DFT results

1. PtCu2 (space group P-3m1, #164): AM05 formation energy -0.08 eV/atom